First-principles data

According to TPSSh, ordered Cd₀.₆₂₅Hg₀.₃₇₅S [P3m1] (P3m1-ordered, unlike-pair fraction 38%) (remark: doubtful: it includes the strain energy of another functional's geometry) has a total energy minus that of the P3m1 configuration in which 25% of pairs are unlike of 0.321 meV atom⁻¹. At the HISS+SOC level, ordered GaP₀.₅Sb₀.₅ [P3m1] (P3m1-ordered, unlike-pair fraction 50%) (remark: doubtful: it includes the strain energy of another functional's geometry) shows a total energy minus that of the P3m1 configuration in which 25% of pairs are unlike of 3.736 meV atom⁻¹. According to vdW-DF3-opt2, In₂NP [P3m1] (P3m1-ordered, unlike-pair fraction 50%) (remark: doubtful: it includes the strain energy of another functional's geometry) has a total energy minus that of the P3m1 configuration in which 25% of pairs are unlike of 16.09 meV atom⁻¹.